DFT results

With r2SCAN+U, we obtain for the Ni–Sc antisite pair in AlScNiO4 in Imma (charge: 0) an E_f (close antisite pair) of 0.12 eV.